At the rVV10 level, Sb substituting for Ta (site 2 of 2) in Ta2NbWS8 (space group P3m1) (sublattice concentration 1/6) shows a lattice constant a of 3.365 Å, a lattice constant c of 24.66 Å, a mean distance from the doped site to its 6 nearest neighbours of 2.705 Å and a change in volume per atom of 2.172 %.
According to r2SCAN, In4GaAl3N8 (space group Pm) has a lattice constant a of 7.876 Å, a lattice constant b of 3.309 Å and a lattice constant c of 7.966 Å.
At the r2SCAN level, CaIrGa6 (space group P4/mmm) shows a lattice constant a of 4.233 Å, a lattice constant c of 8.338 Å, a density of 7.232 g/cm³, a mean distance to the nearest neighbour of 2.598 Å and a mean distance from Ga to its 5 nearest neighbours of 2.614 Å.
At the r2SCAN level, Ni substituting for Cu in ZrCuGeAs (space group P4/nmm) (sublattice concentration 1/8) shows a lattice constant a of 3.712 Å, a lattice constant c of 9.613 Å, a mean distance from the doped site to its 8 nearest neighbours of 2.545 Å and a change in volume per atom of -0.568 %.
According to r2SCAN+rVV10, Tl2ZrBr6 (space group R-3) has a lattice constant a of 7.469 Å and a lattice constant c of 17.73 Å.
At the PBEsol level, Cu substituting for Fe (site 2 of 3) in Fe3Co5Pd2 (space group P3m1) (doped with 16.7% copper) shows a lattice constant a of 2.563 Å, a lattice constant c of 20.52 Å, a mean distance from the doped site to its 12 nearest neighbours of 2.573 Å and a change in volume per atom of -0.028 %.
At the r2SCAN level, PtTe2 (space group P-3m1) shows a lattice constant a of 4.047 Å and a lattice constant c of 5.511 Å. When it is measured, a = 4.01, c = 5.2 Å (CdI2 type (C6)).
According to r2SCAN, Na substituting for Cd in cadmium(II) oxide (space group Fm-3m) (doped with 6.25% sodium) has a lattice constant a of 4.695 Å, a mean distance from the doped site to its 6 nearest neighbours of 2.405 Å and a change in volume per atom of -0.677 %.
At the r2SCAN level, Ti2Fe4AlGa (space group Pmma) (remark: doubtful: the cells may be in different spin or electronic states, so their differences needn't come from the stated change) shows a lattice constant a of 4.208 Å, a lattice constant b of 5.677 Å and a lattice constant c of 8.416 Å.
At the r2SCAN+D3(BJ) level, Sr substituting for Mg in MgVI4 (space group R-3m) (1 in 4) shows a lattice constant a of 4.187 Å, a lattice constant c of 41.13 Å, a mean distance from the doped site to its 6 nearest neighbours of 3.141 Å and a change in volume per atom of 3.953 %.
At the r2SCAN level, TiNbW4N6 (space group Pmm2) shows a lattice constant a of 2.879 Å, a lattice constant b of 8.530 Å and a lattice constant c of 4.983 Å.
At the r2SCAN+D3(BJ) level, As substituting for Se (next to 3 Mo) in WMoS2Se2 (space group P3m1) (sublattice concentration 1/8) shows a lattice constant a of 3.245 Å, a lattice constant c of 12.49 Å, a mean distance from the doped site to its 3 nearest neighbours of 2.527 Å and a change in volume per atom of -0.766 %.